Calculated properties

clean monoclinic HfO2(-111) slab, N atom (bonded to 3 Si, and to Hf of the surface) of intact adsorbed trisilylamine, adsorption density 0.76 nm⁻² by PBEsol ΔSCF on r²SCAN+rVV10 geometries (remark: not checked against measurements; at best metastable, as a reacted form is lower) => core-level N 1s binding-energy shift (relative to N bonded to 3 Si in gaseous SiH3(NSi2H6)) -0.66 eV
wurtzite AlN (P63mc), Hf on Al's site next to a vacancy of Al, charge -2, atom: N with 3 Al at 1.78 to 1.80 Å, 2.1 Å from the defect by r²SCAN ΔSCF (remark: such values missed their lab check) => core-level N 1s binding-energy shift (relative to the perfect crystal) -2.66 eV, initial-state part of the N 1s shift (relative to the perfect crystal) -2.57 eV, final-state (screening) part of the N 1s shift (relative to the perfect crystal) -0.09 eV
Ge(100)-(2×1) slab with one OH at the same end of every dimer in a row and one H at the opposite end, N atom (in C11H24HfN3; bonded to 2 C and Hf; accepting an H bond from O; one of 2 alike) of reacted HfCp(NMe2)3 (turned into C11H24HfN3 (with H from the slab, on O)), adsorption density 0.78 nm⁻² by r²SCAN ΔSCF on r²SCAN+rVV10 geometries (remark: not checked against measurements; other products may be lower) => core-level N 1s binding-energy shift (relative to N bonded to 2 C and Hf in gaseous HfCp(NMe2)3, a mean over 3 such atoms) -1.04 eV, initial-state part of the N 1s shift (relative to N bonded to 2 C and Hf in gaseous HfCp(NMe2)3, a mean over 3 such atoms) 0.24 eV, final-state (screening) part of the N 1s shift (relative to N bonded to 2 C and Hf in gaseous HfCp(NMe2)3, a mean over 3 such atoms) -1.28 eV
hydroxylated α-Al2O3 (0001) facet with bridge-bonded OH at a surface concentration of 15.3/nm², N atom (in C10H24N3W; bonded to C and W; accepting an H bond from O; one of 2 alike) of the adsorbed product of the step O-H* + W(NtBu)2(NMe2)2 → O-W(NtBu)2(NMe2)* + HNMe2, adsorption density 0.73 nm⁻² by PBEsol ΔSCF on r²SCAN+rVV10 geometries (remark: not checked against measurements; the product may have lower forms) => core-level N 1s binding-energy shift (relative to N bonded to C and W in gaseous W(NtBu)2(NMe2)2) -1.60 eV
monoclinic zirconia (P21/c), N_O–Ga_Zr complex, charge +2, on the O site with 3 Zr at 2.05 to 2.16 Å, atom: N with 2 O at 1.42 to 1.46 Å, 1 Ga at 1.91 Å and 1 Zr at 2.43 Å, part of the defect by HSE06 ΔSCF on r²SCAN geometries (remark: such values missed their lab check) => core-level N 1s binding-energy shift (relative to N on O's site at charge -1) 6.20 eV
SiO2 on the Si3N4 substrate in model 2, N atom (bonded to 4 Si at 1.80 to 2.03 Å; 2.0 Å from the defect's centre; 5.5 Å into the amorphous Si3N4 from the other interface) at a Si dangling bond (backed by three N) (charge +1; 6.4 Å into the amorphous Si3N4 from the interface) in a stack by PBEsol ΔSCF on HSE06 geometries (remark: atoms' shifts narrowly missed their lab check; one small model of the interface) => core-level N 1s binding-energy shift (relative to the mean line inside the amorphous Si3N4 without the defect) 1.93 eV, initial-state part of the N 1s shift (relative to the mean line inside the amorphous Si3N4 without the defect) 2.20 eV, final-state (screening) part of the N 1s shift (relative to the mean line inside the amorphous Si3N4 without the defect) -0.27 eV
bare NiSi(010), in the setting Pnma, whose b is the shortest axis, N atom (in C8H24N4Ta; bonded to 2 C and Ta, and to Ni of the surface) of reacted Ta(NMe2)5 (split into C8H24N4Ta (on Ni and Si) and C2H6N (on Ni and Si)), coverage 0.44 per nm² by r²SCAN ΔSCF on r²SCAN+rVV10 geometries (remark: not checked against measurements; the thin slab distorts; the surface is metastable, as it has a lower form; other products may be lower) => core-level N 1s binding-energy shift (relative to N bonded to 2 C and Ta in gaseous Ta(NMe2)5, a mean over 5 such atoms, after adding the adsorbate-free surface's work function) 1.10 eV, initial-state part of the N 1s shift (relative to N bonded to 2 C and Ta in gaseous Ta(NMe2)5, a mean over 5 such atoms, after adding the adsorbate-free surface's work function) 3.13 eV, final-state (screening) part of the N 1s shift (relative to N bonded to 2 C and Ta in gaseous Ta(NMe2)5, a mean over 5 such atoms, after adding the adsorbate-free surface's work function) -2.03 eV
Si3N4 on the polar faces of GaN, N atom (bonded to 4 Si at 1.77 to 1.96 Å; 3.4 Å from the defect's centre; 3.6 Å into the amorphous Si3N4 from the interface at the Ga face (0001) of GaN) at an N vacancy (charge +3; 5.3 Å into the amorphous Si3N4 from the interface at the N face (000-1) of GaN) in a stack by HSE06 ΔSCF (remark: atoms' shifts narrowly missed their lab check; one small model of the interface; includes a wider rearrangement of the stack; includes this model's interface dipole) => core-level N 1s binding-energy shift (relative to the mean line inside the GaN without the defect) 2.32 eV
wurtzite gallium nitride, In_Ga–Al_Ga complex, charge 0, atom: N with 1 Al at 1.87 Å, 2 Ga at 1.93 to 1.94 Å and 1 In at 2.11 Å, 1.9 Å from the defect by HSE06 ΔSCF on r²SCAN geometries (remark: such values missed their lab check) => core-level N 1s binding-energy shift (relative to the perfect crystal) -0.25 eV
bare Mo(110), N atom (in C8H20N2Si; bonded to 2 C and Si) of reacted SiH2(NEt2)2 (split into C8H21N2Si (on Mo) and H (on Mo)), coverage 0.65 per nm² by RPBE ΔSCF on r²SCAN+rVV10 geometries (remark: not checked against measurements; other products may be lower) => core-level N 1s binding-energy shift (relative to N bonded to 2 C and Si in gaseous SiH2(NEt2)2, after adding the adsorbate-free surface's work function) -0.84 eV
bare Pt(111), N atom (in C6H14NSi; bonded to 2 C and Si) of reacted SiH3(NiPr2) (split into C6H14NSi (on Pt) and 3 × H (on Pt)), coverage 0.94 per nm² by r²SCAN ΔSCF on r²SCAN+rVV10 geometries (remark: not checked against measurements; other products may be lower) => core-level N 1s binding-energy shift (relative to N bonded to 2 C and Si in gaseous SiH3(NiPr2), after adding the adsorbate-free surface's work function) -0.06 eV, initial-state part of the N 1s shift (relative to N bonded to 2 C and Si in gaseous SiH3(NiPr2), after adding the adsorbate-free surface's work function) 2.17 eV, final-state (screening) part of the N 1s shift (relative to N bonded to 2 C and Si in gaseous SiH3(NiPr2), after adding the adsorbate-free surface's work function) -2.23 eV
hydroxylated α-cristobalite SiO2(101) (single silanols, 4.9 OH/nm²), N atom (in C4H12NO3Si; bonded to 2 C and Si; accepting an H bond from O) of the adsorbed product of the step O-SiH2(NEt2)* + O3 → O-SiH(NEt2)(OOOH)* (earlier: SiH2(NEt2)2 binds at O-H and loses NEt2 as HNEt2), adsorption density 0.61 nm⁻² by PBEsol ΔSCF on r²SCAN+rVV10 geometries (remark: not checked against measurements; the product may have lower forms) => core-level N 1s binding-energy shift (relative to N bonded to 2 C and Si in gaseous SiH2(NEt2)2) 0.80 eV